Simulation summary

At the r²SCAN+rVV10 level, an As dangling bond (backed by two Ga and one As) near the interface of Al2O3 on As-terminated GaAs(001) (1.6 Å into the GaAs from interface 2, the lower As-terminated (001) face of GaAs against Al2O3, total charge 0, reaction: As-H + H2O → As-OH + H2) (remark: one path at one site in one model; a route with other bond changes is lower; an end point may not be fully relaxed; more than one step, with one saddle converged; a lower spin state wasn't relaxed; not checked against measurements) shows a transition-state energy relative to the isolated neutral passivated site and gas-phase H2O of 1.63 eV.

According to RPBE, a near-interface Ge dangling bond with two Si and one Ge back-bonds at SiO2 on strain-relaxed Si0.25Ge0.75(001) (0.9 Å into the Si0.25Ge0.75 from interface 1, total charge 0, reaction: Ge-H + H2O → Ge-OH + H2) (remark: one path at one site in one model; an end point may not be fully relaxed; not checked against measurements) has a transition-state energy relative to the isolated neutral passivated site and gas-phase H2O of 1.95 eV.